r2SCAN+rVV10 run on Cl12Cs3Sn4 (Im-3m, No. 229) finished: average Bader volume of Cs = 39.6 Å^3, average Bader volume of Sn = 19.5 Å^3, average Bader volume of Cl = 33.2 Å^3
r2SCAN+rVV10 run on BeGeBr4 (Cmcm) finished: V/N = 28.6 Å³ per atom
DFT-r2SCAN run on B6Nb3Ta2 (Cmmm, No. 65) finished: absorption cross section per unit volume of a small sphere in water from 400 to 700 nm = 14 μm²/μm³, absorption cross section per unit volume of a small sphere in water from 700 to 1350 nm = 5.2 μm²/μm³
DFT-r2SCAN run on Ca2IrZn6 (P-3m1, No. 164) finished: Re ε_r at 633 nm wavelength = -10, imaginary part of the dielectric function at 633 nm = 19
DFT-r2SCAN run on Ni6Y3Zn5 (Immm, No. 71) finished: density of electronic states at ε_F = 0.62 per eV per atom
DFT-r2SCAN run on Al2Ga3P3S3 (Pmm2, No. 25) finished: n(Ga 4s) per atom summed over filled states = 1.0, barycentre of the filled part of the Ga 4s band referenced to the valence band edge E_v = -7.25 eV, n(Ga 4p) per atom summed over filled states = 1.8, n(Al 3p) per atom summed over filled states = 1.6, n(P 3p) per atom summed over filled states = 3.8, barycentre of the filled part of the P 3p band referenced to the valence band edge E_v = -2.96 eV
r2SCAN+rVV10 run on Bi4MgS7 (Cm, No. 8) finished: effective mass of holes in the b direction = 0.38 mₑ, hole eff. mass (3° from a) = 0.44 mₑ, m* of holes at 3° from the normal to (001) = 1.9 mₑ
r2SCAN+rVV10 run on Bi4Ca3Zn2 (C2/m, No. 12) finished: Fermi-level density of states g(E_F) in the presence of SOC = 0.20 per eV per atom